At the GGA-PBE level, EuKS4Si in #4 shows a total magnetic moment per atom of 0.9 μ_B/atom.
At the r²SCAN level, Ir3Si2Y in #191 shows a calculated bandgap energy of 0.0 eV.
At the r²SCAN+U level, Co3SbO6 in R3 shows a mass density of 6.31 g cm⁻³ and a formation energy ΔE_cp relative to the most competing phases of 25 meV atom⁻¹.
According to GGA-PBEsol, YPt4Be4 in P4/nmm has a formation enthalpy of -0.9 eV per atom.
At the r²SCAN+rVV10 level, CsCu2IBr2 in Cmcm shows a formation enthalpy of -0.9 eV per atom.
According to r²SCAN, CaMoO4 in #125 has a total magnetic moment per atom of 0.0 μ_B/atom.
According to HSE, F2HfO6Ta2 in #8 has a calculated bandgap energy of 4.7 eV.
At the r²SCAN+rVV10 level, BiLaTe in #129 shows a formation enthalpy of -1.4 eV per atom.
At the HSE level, In6TeO12 in R-3 shows an atomic volume of 12 A^3/atom.
At the r²SCAN level, AlMn9 in #26 shows a total magnetic moment per atom of 0.0 μ_B/atom.
At the r²SCAN+rVV10 level, O4RbScZr in #11 shows a total magnetic moment per atom of 0.0 μ_B/atom.
At the r²SCAN+rVV10 level, Tl6ThI10 in C2/m shows a calculated bandgap energy of 2.5 eV.
According to r²SCAN, Ag2AuCs3Sb2 in #12 has a mass density of 5.82 g cm⁻³, a formation energy ΔE_cp relative to the most competing phases of -4 meV atom⁻¹ and a crystal binding energy relative to isolated atoms of 2.53 eV per atom.
At the r²SCAN+rVV10 level, Cu2Hg(CN)4 in P1 shows an atomic volume of 16 A^3/atom.
According to GGA-PBE, AcLaO6Sc2 in #26 has an atomic volume of 14 A^3/atom.
At the r²SCAN level, YHf2SbO8 in P1 shows a total magnetic moment per atom of 0.0 μ_B/atom.
At the r²SCAN+rVV10 level, Cd2Mn3Te5 in #160 shows a mass density of 6.65 g cm⁻³, a formation energy ΔE_cp relative to the most competing phases of 70 meV atom⁻¹, a crystal binding energy relative to isolated atoms of 3.03 eV per atom and a total DOS at the Fermi energy of 0.04 per eV per atom.
At the GGA-PBEsol level, Ag2F7K in #5 shows an atomic volume of 16 A^3/atom.
At the r²SCAN level, KCrSn2O6 in P63/mcm shows a formation enthalpy of -2.0 eV per atom.
At the r²SCAN+rVV10 level, LiMnVO4 in Imma shows a calculated bandgap energy of 1.2 eV.
According to r²SCAN, Hf3InC in Pm-3m has a mass density of 12.07 g cm⁻³, a formation energy ΔE_cp relative to the most competing phases of 111 meV atom⁻¹, a crystal binding energy relative to isolated atoms of 6.36 eV per atom and a total DOS at the Fermi energy of 0.41 per eV per atom.
At the r²SCAN+U level, Cl6Hf2Mn in #164 shows a largest local moment of 4.43 Bohr magnetons, a J_s of 0.00 T and an energy by which FM order is favored over the best competing order of -14 meV per magnetic atom.
At the GGA-PBE level, BNiTa in #62 shows a compression modulus of 273 GPa.
At the r²SCAN+rVV10 level, AgCsN2O6 in #12 shows a total magnetic moment per atom of 0.0 μ_B/atom.